DFT results

With SevenNet-l3i5 (machine-learned potential), we obtain for PtAuIn4 (R-3m) a compression modulus of 70 GPa. Calculations on beta-Bi2Pd with PBE+D3(BJ) yield a compression modulus of 71 GPa. Calculations on TiCoZn2 (P4/mmm, #123) with SevenNet-0 (machine-learned potential) yield a compression modulus of 143 GPa. With r²SCAN, we obtain for galena (PbS) a compression modulus of 58 GPa. When PbS (Fm-3m) is measured, the bulk modulus is 52.8 GPa. With PET-OMAD-S (machine-learned potential), we obtain for Ir3AgCu4Al8 (Cm) a compression modulus of 137 GPa. With GGA-PBEsol, we obtain for L12 Co3Pt a compression modulus of 236 GPa. Calculations on ordered ZnSn0.5Ge0.5N2 (Pc, #7) with PET-OMat-S (machine-learned potential) yield a compression modulus of 142 GPa. Calculations on Ba (Im-3m, #229) with GGA-PBEsol yield a compression modulus of 9 GPa. As measured, it has a bulk modulus of 10.3 GPa (bcc, 298 K, annealed). With DFT-LDA, we obtain for wurtzite CdSe a compression modulus of 61 GPa. Measurements on it find a bulk modulus of 53 GPa. With MACE-MPA-0 (machine-learned potential), we obtain for In3AlO6 (R-3) (R3 order with 12% unlike pairs) a compression modulus of 167 GPa. With GGA-PBE, we obtain for In4As3N (P-43m, #215) (remark: doubtful: differences from other cells or methods may come from unequal k-meshes, smearings or other settings) a compression modulus of 59 GPa. With PET-MAD-S 1.6 (machine-learned potential), we obtain for BaSrF4 (P4/nmm) a compression modulus of 66 GPa. With GGA-PBE, we obtain for ordered Sn0.5Ge0.5 (P6_3mc, #186) a compression modulus of 46 GPa. Calculations on cubic RbGeI3 with r²SCAN yield a compression modulus of 20 GPa. With rigid-ion Morse (force field), we obtain for Ca3ZnO4 (Pm-3m, #221) a compression modulus of 125 GPa. With PET-OMat-S (machine-learned potential), we obtain for Fe4Co5Ni (P4/mmm, #123) a compression modulus of 178 GPa.